Computed values

Calculations on H2Se adsorbed on hydroxylated α-quartz SiO2(0001) with 9.7 geminal OH groups per nm² (0.70 intact molecules per nm²) with r2SCAN+rVV10 yield a shortest nonbonded distance from adsorbate Se to surface O of 3.38 Å and a largest change in Se-H bond length on adsorption of 0.002 Å.